Relaxed structures from a DFT study of anatase TiO2 with 1 Gd for Ti and 1 F for O in 16 formula units; lowest arrangement found, stress-free

They can include metastable forms, forms that only their symmetry keeps from distorting, and reference structures, such as a clean host or a free molecule. Many lattices were held, and may come from another functional. Learned potentials proposed many of the starting structures, and made any amorphous part.

A crystal, started in the anatase structure (GdTi15O31F), relaxed in PBEsol with the lattice free:
{"group": "Pm", "cell": {"a": 7.599, "b": 7.547, "c": 9.813, "beta": 90.14}, "sites": [["F", "1a", 0.7538, 0, 0.7754], ["Gd", "1b", 0.7536, 0.5, 0.5027], ["O", "1a", 0.0054, 0, 0.0399], ["O", "1a", 0.0063, 0, 0.4472], ["O", "1a", 0.2538, 0, 0.2893], ["O", "1a", 0.2544, 0, 0.701], ["O", "1a", 0.502, 0, 0.4473], ["O", "1a", 0.5046, 0, 0.0404], ["O", "1a", 0.7538, 0, 0.2897], ["O", "1b", 0.0132, 0.5, 0.0359], ["O", "1b", 0.021, 0.5, 0.435], ["O", "1b", 0.2527, 0.5, 0.2737], ["O", "1b", 0.2532, 0.5, 0.6995], ["O", "1b", 0.4856, 0.5, 0.437], ["O", "1b", 0.4942, 0.5, 0.0362], ["O", "1b", 0.754, 0.5, 0.2699], ["O", "1b", 0.7546, 0.5, 0.7335], ["O", "2c", 0.0056, 0.2473, 0.1995], ["O", "2c", 0.0066, 0.2499, 0.7958], ["O", "2c", 0.2539, 0.2489, 0.5429], ["O", "2c", 0.2551, 0.2449, 0.9527], ["O", "2c", 0.5017, 0.2475, 0.2], ["O", "2c", 0.5023, 0.2507, 0.7957], ["O", "2c", 0.7544, 0.2141, 0.5735], ["O", "2c", 0.7546, 0.2564, 0.9645], ["Ti", "1a", 0.0079, 0, 0.2437], ["Ti", "1a", 0.254, 0, 0.4961], ["Ti", "1a", 0.4988, 0, 0.2441], ["Ti", "1a", 0.7542, 0, 0.4831], ["Ti", "1b", 0.2532, 0.5, 0.4919], ["Ti", "1b", 0.4887, 0.5, 0.2392], ["Ti", "1b", 0.9929, 0.5, 0.2381], ["Ti", "2c", 0.0112, 0.2496, 0.9988], ["Ti", "2c", 0.2544, 0.2502, 0.7473], ["Ti", "2c", 0.5013, 0.2498, 0.9993], ["Ti", "2c", 0.7543, 0.2589, 0.7699]]}

A crystal, started in the anatase structure (GdTi15O31F), relaxed in r2SCAN+rVV10 with the lattice free:
{"group": "Pm", "cell": {"a": 7.607, "b": 7.556, "c": 9.798, "beta": 90.14}, "sites": [["F", "1a", 0.7537, 0, 0.7764], ["Gd", "1b", 0.7533, 0.5, 0.5025], ["O", "1a", 0.0047, 0, 0.0396], ["O", "1a", 0.0062, 0, 0.4475], ["O", "1a", 0.2537, 0, 0.2888], ["O", "1a", 0.2546, 0, 0.7013], ["O", "1a", 0.5019, 0, 0.4476], ["O", "1a", 0.5054, 0, 0.04], ["O", "1a", 0.7537, 0, 0.2893], ["O", "1b", 0.0137, 0.5, 0.0355], ["O", "1b", 0.0208, 0.5, 0.4355], ["O", "1b", 0.2526, 0.5, 0.2734], ["O", "1b", 0.2532, 0.5, 0.7002], ["O", "1b", 0.4853, 0.5, 0.4372], ["O", "1b", 0.4935, 0.5, 0.0358], ["O", "1b", 0.7539, 0.5, 0.2686], ["O", "1b", 0.7548, 0.5, 0.7343], ["O", "2c", 0.0059, 0.2473, 0.1998], ["O", "2c", 0.0065, 0.2492, 0.7954], ["O", "2c", 0.2537, 0.2489, 0.5424], ["O", "2c", 0.2551, 0.2443, 0.9531], ["O", "2c", 0.5013, 0.2475, 0.2003], ["O", "2c", 0.5025, 0.2502, 0.7954], ["O", "2c", 0.7543, 0.2138, 0.5735], ["O", "2c", 0.7547, 0.2572, 0.9649], ["Ti", "1a", 0.0078, 0, 0.2438], ["Ti", "1a", 0.2539, 0, 0.4961], ["Ti", "1a", 0.4987, 0, 0.2441], ["Ti", "1a", 0.7542, 0, 0.4834], ["Ti", "1b", 0.2529, 0.5, 0.4915], ["Ti", "1b", 0.4892, 0.5, 0.239], ["Ti", "1b", 0.9935, 0.5, 0.238], ["Ti", "2c", 0.0114, 0.2495, 0.9989], ["Ti", "2c", 0.2545, 0.2502, 0.7472], ["Ti", "2c", 0.5013, 0.2496, 0.9993], ["Ti", "2c", 0.7545, 0.2589, 0.77]]}

A crystal, started in the anatase structure (1 F, 1 Gd, 31 O and 15 Ti atoms), relaxed in LDA with the lattice free:
48
Lattice="7.4893 -0.0011 -0.0179 -0.0011 7.5246 0.0033 -0.0232 0.0039 9.7367" pbc="T T T"
Ti 0.006 0.071 0.013
Ti 3.745 0.068 -0.002
Ti 0.005 3.757 0.014
Ti 3.744 3.761 -0.002
O 3.794 5.674 0.333
O 7.436 5.672 0.324
O 0.046 1.912 0.462
O 3.708 1.912 0.451
O 0.01 0.046 1.993
O 3.752 0.046 1.98
O 0.007 3.776 1.995
O 3.754 3.776 1.982
F 1.871 5.671 2.178
Ti 3.803 5.673 2.236
Ti 7.42 5.672 2.228
Ti 0.011 1.911 2.473
Ti 3.764 1.911 2.453
O 5.614 5.674 2.58
O 1.896 1.912 2.911
O 5.629 1.907 2.914
O 0.267 5.675 4.149
O 3.474 5.674 4.146
O 0.035 1.91 4.444
O 3.765 1.912 4.461
Gd 5.607 5.672 4.829
Ti 1.879 1.912 4.902
Ti 5.625 1.909 4.954
Ti 1.862 5.675 5.032
O 1.892 0.045 5.377
O 1.891 3.779 5.378
O 5.782 0.155 5.483
O 5.784 3.662 5.479
O 1.847 1.912 6.918
O 1.811 5.674 6.921
O 5.472 1.908 7.029
O 5.538 5.672 7.097
Ti 5.596 0.012 7.397
Ti 1.849 0.063 7.361
Ti 5.594 3.75 7.396
Ti 1.848 3.76 7.361
O 3.697 0.028 7.779
O -0.01 0.065 7.795
O -0.012 3.757 7.795
O 3.697 3.797 7.779
O 1.85 0.034 9.343
O 1.85 3.797 9.344
O 5.596 0.111 9.369
O 5.595 3.713 9.369
